Computed values

When NbNi6Cd (P4/mmm, #123) is calculated with r²SCAN, the lowest zone-centre optic mode frequency (negative when imaginary) is 116.3 cm^-1.
We ran r2SCAN+rVV10 on HfZrNbTe6 (P3m1) (remark: without LO-TO splitting) and found that its ω_max(Γ) is 238 cm^-1.
We ran GGA-PBEsol on LaYP2 (P4/mmm) and found that its compression modulus is 83 GPa.
We ran HSE on Nb3Ru4Cu (I4/mmm, #139) and found that its C33 is 406.0 GPa, its C44 is 122.8 GPa, its VRH Poisson's ratio is 0.291, its v_L (polycrystal) is 6.355 km s⁻¹, its polycrystalline transverse sound velocity is 3.450 km s⁻¹ and its Debye temperature from elastic wave velocities is 466.1 K.
In the lab, unstrained BeSe (zincblende, F-43m) shows a smallest direct gap of 5.5 eV (direct gap at zone centre). We ran GLLB-SC on B3 BeSe (+1.6% equibiaxial strain in (110), other strain components zero) and found that its theoretical E_g (direct) is 5.646 eV.
When Sc3Sn (P63/mmc, #194) is calculated with GGA-PBEsol, the lowest zone-centre optic mode frequency (negative when imaginary) is 104.1 cm^-1.
When zincblende Si0.5Ge0.5 (+3% shear deformation between [001] and [110]) is calculated with SevenNet-l3i5 (machine-learned potential), the strain energy is 2.787 meV/atom and the shear component of the stress tensor is 1.360 GPa.
We ran HSE06+BSE on Ta2WO8 (Cm) and found that its binding energy E_bind of the lowest momentum-direct exciton is 0.610 eV and its index of refraction at 589 nm (excitons included) is 2.346.
We ran r²SCAN on Ba4SnSiSe8 (Pm) and found that its theoretical density is 4.879 g cm⁻³, its mean NN distance is 2.649 angstrom, its lattice constant a is 7.212 angstrom, its length of lattice vector b is 7.208 angstrom, its lattice constant c is 9.172 angstrom and its lattice angle β of the conventional cell is 108.6 degrees.
We ran DD-RSH-CAM on ScInN2 (P3m1) (at 8 GPa) and found that its theoretical E_g (direct) is 2.816 eV.
When VFeSb (P63/mmc, #194) is calculated with PET-OMat-S (machine-learned potential), the formation energy is 0.1 eV/atom.
When ordered Mg0.6Zn0.4S (R3m, #160) is calculated with HSE, the theoretical E_g (direct) is 3.669 eV.
When Nb4Ni (Fmmm) (at 8 GPa) is calculated with r²SCAN, the atomic volume is 16 Å3/atom.
When stannite-type Cu2HgSiTe4 ((110) in-plane biaxial strain of +2%) is calculated with r²SCAN, the relative change in the (110) interplanar spacing is -1.414 %.
We ran HSE on Nb6IrAl (Pm-3) and found that its VRH Poisson's ratio is 0.292, its v_L (polycrystal) is 6.025 km s⁻¹, its polycrystalline transverse sound velocity is 3.268 km s⁻¹ and its Debye temperature from elastic wave velocities is 422.4 K.
When Cd2OSe (I-42d, #122) is calculated with GGA-PBEsol (remark: without LO-TO splitting), the ω_max(Γ) is 420 cm^-1.
When Cu2CdSnSe3Te (Cm, #8) ((010) in-plane biaxial strain of -1%) is calculated with BEEF-vdW, the strain energy is 1.443 meV/atom and the mean biaxial stress (tension positive) is -0.802 GPa.
When Na2LiOCl (P4/mmm, #123) is calculated with GGA-PBEsol, the atomic volume is 16 Å3/atom.
We ran HSE on LaCO (C2/m, #12) and found that its theoretical bandgap is 4.4 eV.
When Ca6Se3O2 (C2/m, #12) ((001) in-plane biaxial strain of +0.5%) is calculated with r2SCANh, the atomic volume is 23 Å3/atom.
When ZrRuRhGa (F-43m) is calculated with HISS (remark: without LO-TO splitting), the ω_max(Γ) is 237 cm^-1.
We ran HSE06+D3(BJ) on Zr3TiTe8 (R-3m) and found that its theoretical bandgap is 0.0 eV.
We ran LAK on HfNi4Pt (F-43m, #216) and found that its average DOS within approximately ±0.2 eV of the Fermi level is 0.852 states/eV per atom.
When WAu2Ag (P4/mmm, #123) is calculated with HSE, the average DOS within approximately ±0.2 eV of the Fermi level is 0.389 states/eV per atom, the Fermi velocity averaged over the Fermi surface is 5.694 10⁵ m/s, the Voigt–Reuss–Hill shear modulus is 48.81 GPa, the isotropic Young's modulus in the Voigt–Reuss–Hill (VRH) scheme is 133.2 GPa, the C11 is 263.9 GPa and the C12 is 97.72 GPa.